Calculations on AgNi2Cl6 [P-31m] with r2SCAN+U yield a mean atomic volume of 21 Å³ per atom.

Calculations on MgIn [I41/amd] with r²SCAN yield an interband imaginary permittivity ε″ at 0.5 eV of 68, an interband imaginary permittivity ε″ at 0.75 eV of 86, an interband imaginary permittivity ε″ at 1 eV of 51, an interband imaginary permittivity ε″ at 1.25 eV of 41, an interband imaginary permittivity ε″ at 1.5 eV of 28 and an interband imaginary permittivity ε″ at 2 eV of 24.

Calculations on BaAg2CuV2O8 [P-1, triclinic] with r²SCAN yield a K0 of 76 GPa.

With r²SCAN, we obtain for Ba7In2P2 [Cmmm, orthorhombic] a dNN(In–In) of 2.87 Å and a shortest Ba–P distance of 3.17 Å.